DFT results

[AM05+U+SOC] Cs2CuPbF6 (Fm-3m): net spin moment = 0.10 μB/atom